Computed values

| Crystal | Symmetry | System | Theory | Result |
|---|---|---|---|---|
| MnN2Ni(110) | I-42d | 9.0-Å-thick slab | HSE06 | DOS within ~0.2 eV of EF 0.420 states/eV per atom |
| CNZr3 | R3m | substitutional Ti impurity at the Zr site (next to 3 N), site fraction 1/21 | r²SCAN | lattice parameter a 3.301 angstrom; lattice constant c 23.78 angstrom; avg. dopant–NN distance (3 neighbors) 2.123 angstrom; volume change per atom -1.078 % |